At the transition-state theory on r²SCAN+rVV10 with PBEsol's prefactor level, a lone Ti adatom at a step of V(110) whose edge runs along a close-packed row (remark: this method missed its lab check on barriers; the program warned about an electronic state; only a scale, as the barrier is under 3 kT) shows a k_terrace per path for hopping (T = 25 °C) of 3.7e+11 s⁻¹, a k_terrace per path for hopping (T = 100 °C) of 5.8e+11 s⁻¹, a k_terrace per path for hopping (T = 250 °C) of 9.9e+11 s⁻¹ and a k_terrace per path for hopping (T = 400 °C) of 1.3e+12 s⁻¹.